Calculated properties

Ag(111) on a polar orthorhombic hafnia-structured ZrO2(100) substrate by r²SCAN+rVV10 with HSE06 band edges → barrier height ΦBn 1.22 eV